Computed values

compound & symmetry & theory & mean atomic volume [A^3/atom] \\
\hline
monoclinic Mn$_{3}$(P$_{2}$O$_{7}$)$_{2}$ & P2$_{1}$/c, monoclinic & r2SCAN+U & 12.1 \\